HSE06 on HSE06+D3(BJ) geometries run on SiO₂ (amorphous) on MoS₂ (monolayer), Mo atom (bonded to 5 S at 2.35 to 2.39 Å; 4.1 Å from the defect's centre; 3.0 Å into the monolayer MoS2 from the other interface) at an S vacancy with added 2 F (charge -1; spin moment 1 μB; 0.7 Å into the monolayer MoS2 from the interface) in a stack (remark: one small model of the interface; includes a wider rearrangement of the stack; atoms move off their sites) finished: intrinsic-atomic-orbital (IAO) charge of Mo (ground state) = 0.47 e